DFT results

K3Ir2O6 (space group R-3), neutral Ir vacancy (site 2 of 3), 44-atom cell; rSCAN; cell spin magnetic moment 3 μ_B
orthorhombic Y2Co2Zn (space group Immm, orthorhombic); HISS; calculated bandgap 0.0 eV
monoclinic NaN3; BLYP+D3; harmonic mean of the directional hole effective masses 2.268 m₀
rhombohedral B4PAsSb2 (space group R3m, rhombohedral), (11-20) face, 5.2 Å film; DFT (r2SCAN); workfunction 5.3 eV